When MgSe (I4/mcm, tetragonal) is calculated with r2SCAN, the average volume per atom is 27.6 Å³/atom.

When Mn₄O₅(OH)₃ (P-1, triclinic) is calculated with r²SCAN+U, the average volume per atom is 8.6 Å³/atom.

When NdTiTe₃ (Pnma, orthorhombic) is calculated with r²SCAN+rVV10, the average volume per atom is 28.9 Å³/atom.

When FePdSbO₅ (Imma, orthorhombic) is calculated with r²SCAN+U+rVV10, the average volume per atom is 13.5 Å³/atom.